Calculated properties

Formula, Space group, System, Method, Remark, Result
hydrogen-free diamond(100) (2×1) symmetric-dimer surface, -, "C atom (in C2H5S; bonded to 3 H and C) of reacted EtSH (split into C2H5S (on C) and H (on C)), 0.99 nm⁻² coverage", HSE06 ΔSCF on r²SCAN+rVV10 geometries, "its lab check passed, but had no case like this; other products may be lower", "core-level C 1s binding energy (from the vacuum level of the adsorbate-free surface, calibrated to one measured line) 290.33 eV; core-level C 1s binding-energy shift (relative to the substrate's own line) -0.67 eV"
the reaction Mo(NH3)I3* → Mo(NH2)(HI)I2* on Mo/N-terminated β-Mo2N(001), -, -, optB88-vdW//rev-vdW-DF2, "this method puts whole depositions too far uphill; close to its periodic image, so may depend on the cell's size", reaction energy (each species adsorbed separately) 0.88 eV
Si-terminated PtSi(011) (axes b < a < c) with 5.1 F per nm² preadsorbed plus adsorbed atomic H, -, in-plane cell area 1.58 nm², optB88-vdW//rev-vdW-DF2, the same calculation in rev-vdW-DF2 missed its lab check on clean surfaces, formation energy (against H2(g)) 0.10 eV; change in adsorption energy from the clean surface (positive if weaker) 0.74 eV
"acetylacetone (enol) adsorbed on fluorinated wurtzite ZnO(0001), with 5.6 bridging F per nm²", -, molecularly adsorbed at 0.92 per nm², r²SCAN+rVV10, not checked against measurements; the slab has an unscreened polarization field; a bond of the surface opens, adsorption energy (negative if bound) -1.82 eV
bare (110)-oriented niobium surface, -, "ordered monolayer of the phosphonic acid C8H19O3P (R-PO(OH)2 → RPO3H* + ½ H2, R = octyl), packing density 3.72 molecules/nm², 2 per supercell", r²SCAN+rVV10 on rev-vdW-DF2 geometries, this kind of calculation missed its lab check; such changes were mostly too negative, change in work function on coating -2.16 eV
one He atom on free-standing graphene with a four-atom hole (one C and its three neighbours), -, at the bottom of the physisorption potential well, rev-vdW-DF2 on r²SCAN+rVV10 geometries, -, net spin moment 0.01 μB
α-cristobalite SiO2(101) surface with a single-silanol density of 4.9 nm⁻², -, "reaction O-AlEt2* + OH → O-AlEt(OH)* + Et (ligand's substitution by a radical; following O-H* + AlEt3 → O-AlEt2* + C2H6; the grafted Al is bonded to one O and one OH of the surface), A = 1.63 nm² per surface cell", ωB97M-V//r²SCAN+rVV10 with a CCSD(T) cluster correction, not checked against measurements; the surface has already gained unpaired spins, activation barrier (from the adsorbed state) 0.00 eV
amorphous InGaZnO4 surface at a coverage of 6.9 OH per nm², -, "surface O atom (bonded to Ga, and to Si of the adsorbate; 0.4 Å above the adsorbate-free surface's top heavy atom) beside the adsorbed product of the step O-SiCl3* + H2O → O-SiCl2(OH)* + HCl (earlier: SiCl4 binds at O-H and loses Cl as HCl), 0.86 nm⁻² coverage", r²SCAN+rVV10, "one small patch, and a learned potential made the glass; the surface is metastable, as it has a lower form; the product may have lower forms", bond length O-Ga 1.80 Å; bond length O-Si (to the adsorbate) 1.59 Å
IrSi, Pnma, "isolated 1.25 nm thick (101) slab, atomic layers: 18, termination: Ir on Si (both faces), unrelaxed first interlayer spacing: 0.21 Å, temperature: 300 K, current direction: [010]", PBEsol + non-self-consistent spin-orbit coupling on rescaled r²SCAN geometries, not checked against measurements; functionals differ widely on its moments, ballistic conductance per width (Fermi level shifted by -0.2 eV) 6.56 G₀/nm; ballistic conductance per width (Fermi level shifted by -0.1 eV) 8.16 G₀/nm; ballistic conductance per width (Fermi level shifted by +0.1 eV) 10.5 G₀/nm; ballistic conductance per width (Fermi level shifted by +0.2 eV) 9.49 G₀/nm
supported Sn_6 cluster on 1L PtSe2 (1T polytype), -, energetically preferred 3D or upright adsorption geometry, r²SCAN+rVV10, -, shortest Sn-Sn distance within the cluster 2.87 Å; shortest distance to a surface Se atom 2.97 Å; net Bader charge on the cluster 0.41 e; net Hirshfeld spin moment on the cluster 0.0 μB; adhesion energy against the free cluster frozen in this shape (positive if bound) 1.07 eV
HCHO* → HCO* + H* on Ru(0001) precovered with 11.8 O/nm², -, in-plane cell area 1.02 nm², r²SCAN+rVV10//rev-vdW-DF2, "the same calculation in rev-vdW-DF2 missed its lab check on clean surfaces' barriers; the barrier may be too high, as the path starts above the reactants' lowest state", "activation barrier from the adsorbed reactant 0.64 eV; reverse activation barrier from the separately adsorbed products 0.72 eV; energy of the transition state less that on the clean surface, both relative to the gas 1.36 eV"
amorphous Ga-Zn oxide (Ga:Zn = 1:1), -, "O atom (bonded to 2 Ga and 1 Zn; 3.17 Å from the defect) at an O vacancy holding one H (charge -1; as H on metal; the missing O was bonded to 2 Ga and 1 Zn; nearest metals Ga at 1.7 Å, Ga at 2.0 Å, Zn at 2.2 Å, Ga at 3.6 Å and Ga at 3.6 Å)", r2SCAN, such values missed their lab check; a learned potential made the glass; metals trap two of the electrons, quadrupole coupling C_Q of ¹⁷O 4.50 MHz; field-gradient asymmetry η 0.49
interstitial Co in amorphous Y2O3, -, "q = +1 e, averaged over the simulation cells", r2SCAN, a learned potential made the glass, Bader charge of Co (at the start of migration) 0.57 e; net spin moment (at the start of migration) 2 μB; distance from Co to its nearest atom (at the start of migration) 1.79 Å; strain energy of the glass (at the start of migration) 1.02 eV
non-crystalline In–Ga–Zn oxide with [In]:[Ga]:[Zn] = 10:1:1, -, "O atom (bonded to 3 In; 3.73 Å from the defect) at an O vacancy holding two H (charge +2; as one H on metal and a hydroxyl; the missing O was bonded to 3 In and 1 Ga; nearest metals Ga at 1.8 Å, In at 2.2 Å, In at 2.5 Å, In at 2.8 Å and In at 3.6 Å)", HSE06 on r²SCAN geometries, such values missed their lab check; a learned potential made the glass; includes a lasting rearrangement of the glass, quadrupole coupling C_Q of ¹⁷O 6.07 MHz
C-type Y2O3, -, "aluminum-on-yttrium substitution (Al_{Y}), charge +1, spin 1/2, on the Y site with 6 O at a mean 2.28 Å, about C1 symmetry, nucleus: Y with 6 O at 2.23 to 2.40 Å, 2.34 Å from the atom with the most spin", HSE06, the isotropic part lacks core polarization, principal ⁸⁹Y hyperfine value (smallest in size) 5.05 MHz; principal ⁸⁹Y hyperfine value (middle in size) 5.37 MHz; principal ⁸⁹Y hyperfine value (largest in size) 5.68 MHz
an extra Al atom in amorphous GeSe2, -, "charge +1, mean over cells' lowest sites", r2SCAN, this method missed its lab check; a learned potential made the glass; the guest binds to a flaw of the glass in some cells, distance from Al to its nearest atom 2.36 Å
clean Si(111) (2×2) reconstructed with adatoms, -, "reaction SiCl4(g) → SiCl3* + Cl* (dissociative adsorption; SiCl3 goes to the Si rest atom and Cl to the Si adatom) at an adatom and the nearest rest atom (bare Si and bare Si), in-plane supercell area of 1.54 nm²", r²SCAN+rVV10, not checked against measurements, adsorption energy before reaction (negative if bound) -0.51 eV; reaction energy (from the separated reactants to the product) -2.37 eV
theta-Al2O3, C2/m, "He migration by the interstitial mechanism, path: the lowest for long-range travel along one line, charge 0", PBEsol, not checked against measurements, lowest principal value of the saddle's elastic dipole less the ground state's orientation average (positive if it expands the crystal) -1.2 eV; middle principal value of the saddle's elastic dipole less the ground state's orientation average (positive if it expands the crystal) 0.2 eV; highest principal value of the saddle's elastic dipole less the ground state's orientation average (positive if it expands the crystal) 9.0 eV
non-crystalline In–Ga–Zn oxide with [In]:[Ga]:[Zn] = 5:1:6, -, "Zn atom (bonded to 3 O; to 4 O without the defect; 1.78 Å from the defect) at an O vacancy holding one H (charge -1; as H on metal; the missing O was bonded to 2 In and 2 Zn; nearest metals Zn at 1.8 Å, In at 1.9 Å, In at 1.9 Å, Zn at 2.5 Å and Zn at 3.1 Å)", r2SCAN, "not checked against measurements; a learned potential made the glass; the structure isn't a minimum in HSE06; metals trap two of the electrons, and in HSE06 such forms are almost never as stable as charge +1; without the cell's charged background, about 0.2 eV higher per unit of positive charge; with the core hole its sign may differ", initial-state Zn 1s binding-energy shift (relative to its element's mean in the defect-free film) 0.90 eV; initial-state Zn 1s binding-energy shift (relative to the same atom without the defect) 0.90 eV
a Si dangling bond (backed by three O) near the interface of SiO2 on Si(001) (model 3), -, "3.6 Å into the amorphous SiO2 from interface 2, total charge 0, reaction: Si• + H2O → Si-OH + H", LC-ωPBE, one path at one site in one model; the bonds that change differ from those named; the products have a lower arrangement; not checked against measurements, energy of the final state relative to the neutral dangling bond alone and H2O in the gas -0.61 eV
hydroxylated rutile SnO2(110) with 4.7 on-top OH and 4.7 bridging OH per square nanometre, -, "reaction OH* + EtOH → OEt* + H2O (surface group's replacement), A = 1.29 nm² per surface cell", transition-state theory on HSE06-D3(BJ)//r²SCAN+rVV10, not checked against measurements; a lower path may exist; sensitive to the slab's thickness, "log10 of the rate constant of crossing the barrier in s⁻¹ (from the adsorbed state, 100 °C) 0.2; log10 of the rate constant of crossing the barrier in s⁻¹ (from the adsorbed state, 200 °C) 2.9; log10 of the rate constant of crossing the barrier in s⁻¹ (from the adsorbed state, 300 °C) 4.7; log10 of the rate constant of crossing the barrier in s⁻¹ (from the adsorbed state, 400 °C) 5.9"
"Ge(100)-(2×1), with one OH and one H on each dimer, and every OH on the same side of the row", -, "reaction O-H* + Zr(NMe2)4 → O-Zr(NMe2)3* + HNMe2 (first ligand exchange), 1.28 nm² cell", HSE06-D3(BJ)//r²SCAN+rVV10, r2SCAN+rVV10 missed its lab check on barriers; no saddle was found; the barrier from the intact adsorbed state is unknown, "overall barrier (largest rise from any state to a later one, desorption included) 0.88 eV"
ZrF on Si-terminated ZrSi2(021) (cell axes c < a < b), -, -, optB88-vdW//rev-vdW-DF2, the same calculation in rev-vdW-DF2 missed its lab check, "formation energy (against Zr(s), HF(g) and H2(g)) -2.83 eV"
bare Ta(110) facet, -, "reaction TiCl3* → TiCl2* + Cl* (further dissociation; following TiCl4 → TiCl3* + Cl*; the grafted Ti is bonded to four Ta of the surface), A = 1.23 nm² per surface cell", r²SCAN+rVV10, -, Ti-Cl distance at the transition state (a bond that the reaction breaks) 2.59 Å; lower bound on the transition state's imaginary frequency 34 cm-1
Si-decorated Σ11 (332)[1-10] STGB of FCC Al, -, 0.89 at/nm² of solute, r2SCAN, this method missed its lab check, segregation energy from its most stable site in bulk Al (negative if bound) (most stable site) -0.32 eV
single In atom on unsupported pristine single-layer graphene at 6% equibiaxial tensile strain, -, -, HSE06+rVV10 on r²SCAN+rVV10 geometries, not checked against measurements, barrier to pass through the sheet from where it lands 8.98 eV
rhombohedral AlLaO3, -, "calcium–nitrogen defect pair (Ca_{La}–N_{O}), ground-state configuration in each charge state", HSE06, "rough, as the host's stress is far from linear; not checked against measurements", "lowest principal value of the elastic dipole (positive if it expands the crystal) (charge +2, Fermi level at the valence band top) -0.6 eV; middle principal value of the elastic dipole (positive if it expands the crystal) (charge +2, Fermi level at the valence band top) 5.9 eV; highest principal value of the elastic dipole (positive if it expands the crystal) (charge +2, Fermi level at the valence band top) 20.9 eV"
reaction Al(CH3)2Cl* → Al(CH3)2* + Cl* on Al-terminated θ-CuAl2(001) precovered with 1.1 iPr-amd per nm², -, "1.83 nm² cell, iPr-amd: N,N'-diisopropylacetamidinate", harmonic transition-state theory on r²SCAN+rVV10//rev-vdW-DF2, "the same calculation in rev-vdW-DF2 missed its lab check on clean surfaces' barriers; may be too fast, as any rise to the separated fragments isn't counted", "log10 of the forward rate constant in s⁻¹ (200 °C) 8.9; log10 of the forward rate constant in s⁻¹ (300 °C) 9.6; log10 of the forward rate constant in s⁻¹ (400 °C) 10.1; log10 of the reaction probability per collision from the gas (300 °C, if the layer doesn't block it) 0.0"
2H-WSe2, P6_3/mmc, "niobium–vacancy defect pair (Nb_{W}–V_{Se}), 2H polytype, at the measured lattice, charge -1, atom: Nb with 5 Se at 2.54 to 2.57 Å and 4 W at 3.11 to 3.27 Å, part of the defect", HSE06 ΔSCF on r²SCAN geometries, "such values missed their lab check, which had only other elements", core-level Nb 3d binding-energy shift (relative to Nb on W's site at charge -1) 0.10 eV
beta-Ga2O3, C2/m, "iron–hydrogen defect pair (Fe_{Ga}–H_{i}), ground-state configuration in each charge state", HSE06, the pair may not be bound; not checked against measurements, "relaxation volume (charge +2, Fermi level at the valence band top) 2.5 Å³; relaxation volume (charge +2, Fermi level at the conduction band bottom) 17.4 Å³"
amorphous Ta2O5 surface at a coverage of 4.7 OH per nm², -, "C atom (in C6H18N3Ta; bonded to 3 H and N; one of 6 alike) of the adsorbed product of the step O-H* + O-Ta(NMe2)4* → (O)2Ta(NMe2)3* + HNMe2 (earlier: Ta(NMe2)5 binds at O-H and loses NMe2 as HNMe2), 0.79 nm⁻² coverage", r²SCAN ΔSCF on r²SCAN+rVV10 geometries, "its lab check passed, but had no case like this; one small patch, and a learned potential made the glass; the surface is metastable, as it has a lower form; the product may have lower forms", "core-level C 1s binding energy (from the vacuum level of the adsorbate-free surface, calibrated to one measured line) 290.61 eV"
BaZrO3, Pm-3m, "cleavage on the (100) plane, cubic perovskite structure", r2SCAN, this method missed its lab check; may depend on the slab's thickness; leaves out plastic flow and lattice trapping, Griffith mode-I fracture toughness (lowest over the crack front's directions) 0.79 MPa m^0.5; Griffith mode-I fracture toughness (highest over the crack front's directions) 0.80 MPa m^0.5